With r²SCAN, we obtain for an O atom (bonded to 1 In, 1 Ga and 1 Zn; to 1 In, 1 Ga and 2 Zn without the defect; 2.67 Å from the defect) at an O vacancy holding one H (charge +1; as H on metal; the missing O was bonded to 1 In and 2 Zn; nearest metals Zn at 1.5 Å, Zn at 1.6 Å, In at 2.5 Å, Ga at 2.9 Å and Zn at 3.4 Å) in amorphous InGaZnO4 of low density (5.53 g/cm³) (remark: not checked against measurements; a learned potential made the glass; without the cell's charged background, about 0.2 eV higher per unit of positive charge; with the core hole its sign may differ) an initial-state ΔBE(O 1s) vs. the O mean in the defect-free film of -0.25 eV and an O 1s binding energy shift without final-state effects, relative to the same atom in the absence of the defect of -0.65 eV.